Simulation summary

Calculations on a (001)-oriented surface of InNbTi2 (space group Cmcm) (d_slab = 7.1 Å) with HSE12s yield a DOS near EF (about ±0.2 eV) of 0.995 states/eV per atom.
Calculations on a substitutional Se impurity at the Cl site (site 1 of 2) in Cl5Cs2NbO (space group I4mm) (sublattice concentration 1/20) with r²SCAN yield a theoretical widest gap in the density of states around EF of 0.963 eV and a theoretical electronic gap between occupied and empty levels of 0.963 eV.
Calculations on a (110)-oriented surface of ordered Hf0.5Zr2.5In2 (space group P4/mmm) (d_slab = 4.4 Å) with HSE06 yield a DOS near EF (about ±0.2 eV) of 1.278 states/eV per atom.
With PBEsol, we obtain for a (100)-oriented surface of BaCoGe2Rh (space group I-4m2) (d_slab = 4.1 Å) a workfunction of 4.32 eV.